Computed values

Formula	Space group	Case	Functional	Surface formation energy [J/m²]
(110) CaYPt2 surface	Fm-3m, #225	slab thickness = 12.1 Å	PET-OMAD-S (machine-learned potential)	0.94
(100) BaPtIn3 surface	P4/nmm, #129	slab thickness = 4.8 Å	DFT (PBEsol)	0.71